formula	space group	functional	N(EF) [per eV per atom]
Al2 Mg1 Ni1 Rh4	P4/mmm	r2SCAN	0.28
Mn4 Nb1 W1	P-3m1	r2SCAN	0.71
Ag1 In2 La1	I4/mmm	r2SCAN	0.44
Ce3 In1 Pd1 Pt2 Sn2	Amm2	r2SCAN	0.71
SrCa5Mg4	P4/mmm	r2SCAN	0.90
Al1 Mn1 Ni2	I4/mmm	r2SCAN	0.42
In1 Ti2 Zr2	I4/mmm	r2SCAN	1.06
C1 Ce6 Mg23	Fm-3m	r2SCAN	0.62
MgNbIrCu	F-43m	r2SCAN	1.26
Ga1 V2	Pnma	r2SCAN	0.54
CaAu4ZnAl2	R-3m	r2SCAN	0.30
Al41 V4	F-43m	r2SCAN	0.39